Calculated properties

When Ge₂SiP₄ (space group Pnma, orthorhombic) is calculated with r²SCAN+rVV10, the formation energy is -0.06 eV/atom.

When the (101̄) surface plane of Ga₂Be₄Ge₃SiN₁₀ (space group C2, monoclinic) is calculated with r2SCAN meta-GGA, the surface energy is 2.27 J/m2.